When a Si atom (bonded to 3 N at 1.75 to 1.79 Å and 1 Si at 2.42 Å; 1.5 Å from the defect's centre; 0.5 Å into the amorphous Si3N4 from the interface) at an O vacancy (charge -1; spin moment 1 μB; 0.3 Å into the amorphous Si3N4 from the interface) in a stack of SiO$_2$ film on Si$_3$N$_4$ is calculated with hybrid DFT (HSE06) (remark: one small model of the interface; the carrier is trapped on other atoms nearby), the intrinsic-atomic-orbital (IAO) charge of Si (ground state) is 1.05 e.

We ran hybrid DFT (HSE06) on a Si atom (bonded to 3 O at 1.61 to 1.65 Å and 1 Si at 2.41 Å; 1.3 Å from the defect's centre; 3.6 Å into the amorphous SiO2 from the interface at the Si face (0001) of 4H-SiC) at an O vacancy (charge 0; 2.7 Å into the amorphous SiO2 from the interface at the Si face (0001) of 4H-SiC) in a stack of 4H-SiC with SiO$_2$ films on its polar faces (remark: one small model of the interface) and found that its intrinsic-atomic-orbital (IAO) charge of Si (ground state) is 1.38 e.